Calculated properties

With HSE12s, we obtain for ZrNiCuAl (110) (space group F-43m, #216) (4.3 Å film) a theoretical energy band gap of 0.32 eV.
With r²SCAN, we obtain for the (001) surface of PdIn4 (space group P4/nbm) (11.6 Å film) a theoretical energy band gap of 0.00 eV.
With LDA, we obtain for LaScSe2 (11-20) (space group R-3m, #166) (7.9 Å film) a theoretical energy band gap of 0.00 eV.
Calculations on half-Heusler TiNiGe with HSE06 yield a theoretical energy band gap of 0.86 eV.